Calculated properties

With DFT-PBEsol, we obtain for the tantalum platinum silicide Ta3PtSi4 in Pm a density of 11.71 g/cm³, a mean distance to the nearest neighbour of 2.471 Å, a lattice constant a of 5.043 Å, a lattice constant b of 3.877 Å, a lattice constant c of 6.242 Å and a β of the conventional cell of 98.83 °.
Calculations on TiZn2 intermetallic in Fd-3m (started as Fd-3m) with DFT-PBEsol yield a density of 6.832 g/cm³, a mean distance to the nearest neighbour of 2.628 Å, a lattice constant a of 7.029 Å and a shortest distance from Zn to another atom of 2.485 Å.
With DFT (LDA), we obtain for CdO in P42/mnm a density of 6.494 g/cm³, a mean distance to the nearest neighbour of 2.139 Å, a lattice constant a of 6.027 Å, a lattice constant c of 3.616 Å and a mean distance from the Cd site to its 4 nearest neighbours of 2.172 Å. When CdO (Fm-3m) is measured, the density is 8.1 g/cm³ (298 K).
Calculations on WMo in R-3m with DFT-PBE yield a density of 14.20 g/cm³, a mean distance to the nearest neighbour of 2.725 Å, a lattice constant a of 2.995 Å, a lattice constant c of 12.64 Å and a shortest distance from W to another atom of 2.725 Å.
With DFT-PBE, we obtain for Cd4SnSiO8 in F-43m a density of 6.421 g/cm³, a mean distance to the nearest neighbour of 1.965 Å, a lattice constant a of 9.083 Å and a mean distance from the Cd site to its 6 nearest neighbours of 2.352 Å.
Calculations on the cesium cadmium lead hydride Cs2CdPbH6 in Fm-3m with DFT-PBEsol yield a density of 5.781 g/cm³, a mean distance to the nearest neighbour of 2.288 Å, a lattice constant a of 8.792 Å and a mean distance from the H site to its 2 nearest neighbours of 2.198 Å.
With DFT-PBE, we obtain for the titanium tungsten selenide TiWSe2 in P-3m1 a density of 9.564 g/cm³, a mean distance to the nearest neighbour of 2.591 Å, a lattice constant a of 3.367 Å, a lattice constant c of 6.892 Å and a mean distance from the W site to its 6 nearest neighbours of 2.611 Å.
With DFT (LDA), we obtain for NbSi7C8 in P3m1 a density of 3.761 g/cm³, a mean distance to the nearest neighbour of 1.892 Å, a lattice constant a of 3.089 Å, a lattice constant c of 20.61 Å and a mean distance from the Nb site to its 4 nearest neighbours of 2.055 Å.